Simulation summary

Mg2LaZn3 (space group P6/mmm), Cd substituting for Mg, 1 in 12 | vdW-DF-C09 | average DOS within approximately ±0.4 eV of the Fermi level: 0.445 states/eV per atom
Sr2YScAg2S2Se4 (space group No. 12) | HSE06 (remark: doubtful: it includes the strain energy of another functional's geometry) | formation energy referenced to the Cmcm phases of SrYAgSSe2 and SrScAgSSe2: 1.343 meV/atom
Cu3PSe4 (space group P-43m), I substituting for Se, 1 in 16 | LDA | average DOS within approximately ±0.4 eV of the Fermi level: 0.400 states/eV per atom
Zr2TiGe2 (space group No. 127) | r2SCAN+D3(BJ) | average DOS within approximately ±0.4 eV of the Fermi level: 0.793 states/eV per atom
TaV2Ru (space group F-43m), (110) surface, 6.5 Å film | r2SCAN+SOC (remark: doubtful: it includes the strain energy of another functional's geometry) | surface energy per unit area: 2.95 J/m2
Mg2RhSi (space group No. 194), (10-10) slab, 10.8 Å film | HSE06 (remark: doubtful: it includes the strain energy of another functional's geometry) | surface energy per unit area: 1.70 J/m2
FrSnTe3 (space group No. 2), (001) slab, 7.1 Å film | r2SCAN+D3(BJ)-ATM | surface energy per unit area: 0.27 J/m2
CdZn5Se6 (space group Cm), Te substituting for Se (site 1 of 6), 1 in 18 | r2SCAN | substitution energy E_sub: 0.58 eV
ilmenite-type ZnGeO3, (10-11) slab, 8.2 Å film | r2SCAN+D3(BJ) | IP: 7.42 eV
FeCoHfSi2 (space group I-4m2), (100) surface, 5.6 Å film | HISS | work function Φ: 4.69 eV
PtNb2S4Se2 (space group No. 12), two-dimensional crystal, 1 layer | SOGGA | work function Φ: 5.22 eV
TaNb4Mo5 (space group No. 123) | SevenNet-l3i5 (machine-learned potential) | compression modulus: 222 GPa
InPS2Se2 (space group No. 5), (100) slab, 11.8 Å film | r2SCAN (remark: doubtful: it includes the strain energy of another functional's geometry) | surface energy per unit area: 0.35 J/m2
MgSe (space group No. 59) | SCAN | calculated maximum bandgap in the neighbourhood of the Fermi energy: 3.192 eV | calculated E_gap (HOMO-LUMO): 3.192 eV; vs expt.: MgSe (zinc blende, F-43m): band gap 4.05 eV (300 K)
MgCdZn2O4 (space group No. 160), neutral vacant cadmium site (Va_Cd), 32-atom cell, from the pure elements | MACE-MPA-0+D3(BJ) (machine-learned potential) | formation energy: 3.82 eV
BeCdSe2 (space group No. 26), (110) slab, 13.5 Å film | HSE06 | calculated band gap: 2.76 eV